crystal; symmetry; measured; theory; formation enthalpy [eV per atom]
hexagonal Mo2GaN; P63/mmc, hexagonal; -; DFT-PBEsol; -0.3
HoErReB6; Pbam; -; r2SCAN+rVV10; -0.8
orthorhombic Sb2O3; Pnma, orthorhombic; Sb2O3 (phase not stated): formation enthalpy = -1.459 eV/atom (298 K); HSE06+D3; -1.3
hexagonal Ba3Sr3RhSb2; P-62m, hexagonal; -; DFT-r2SCAN; -0.8
tetragonal MgNiSi; P4/nmm, tetragonal; -; DFT-r2SCAN; -0.4
CuHgBe2GaTe5; C2221; -; r2SCAN+rVV10; -0.3
monoclinic AgVTeO5; P21/c, monoclinic; -; r2SCAN+rVV10; -1.6
tetragonal Zn2GeSiAs4; I-4, tetragonal; -; DFT-r2SCAN; -0.3